Calculated properties

ordered Cd0.75Zn0.25S (11-20) in R3m, no. 160 (thickness t = 6.0 Å) was studied in BEEF-vdW (remark: doubtful: it includes the strain energy of another functional's geometry), where its surface energy equals 0.42 J/m². A neutral vacancy on the Sn sublattice (V(Sn)) (4-fold site) in BaSn4Sb2 in R-3m, no. 166 (28-atom supercell) was studied in DFT-HSE06 (remark: doubtful), where its density of states within about 0.4 eV of the Fermi level equals 0.328 states/eV per atom. The (100) surface of Rh2Sb in Pnma (8.5 Å film) was studied in DFT-r2SCAN, where its mean distance to the nearest neighbour equals 2.595 Å, its distance between the film's outermost nuclei equals 7.593 Å and its shortest distance between two atoms equals 2.561 Å. Within AM05, MgCuSi in P31m, no. 157 is found to have a density of states within about 0.4 eV of the Fermi level of 0.380 states/eV per atom. Substitutional Tl on the Ga site (Tl(Ga)) (site 1 of 2) in InGa2Al3Sb6 in Pm, no. 6 (substituted fraction x = 1/8) was studied in MACE-MPA-0+D3(BJ) (machine-learned potential), where its substitution energy equals 0.70 eV. Within r2SCAN+D3(BJ), LiCdI3 in C2/m, no. 12 is found to have a volume of 36.8 Å³ per atom. ZrSiO4 in I41/amd was studied in DFT-HSE06, where its calculated widest gap near the Fermi level equals 6.493 eV and its calculated gap between filled and empty levels equals 6.493 eV. As measured, it has a band gap of 6.5 eV (body-centred tetragonal, approximate). Within optB88-vdW, substitutional F on the O site (F(O)) (1-fold site) in vanadyl molybdate in P4/n, no. 85 (with 5% fluorine) is found to have a net spin moment of the cell of 4.993 μB and a largest spin moment on one atom of 1.707 μB.